DFT results

Formula  Symmetry  Case  Method  Remark  E_vac − E_F [eV]  lab value
rock-salt HfC  #225  (001) slab, 4.6-Å-thick slab  DFT (PBEsol)  doubtful  3.10  HfC (Fm-3m): work function = 3.4 eV
P2-type NaCoO2  -  (11-20) slab, 5.9-Å-thick slab  DFT (PBE)  -  3.11  -
TiS2  P-3m1  sheet, 5 layers  PBE+D3(BJ)  -  5.83  -
WGe2  #139  (110) slab, 4.7-Å-thick slab  DFT (PBE)  -  4.51  -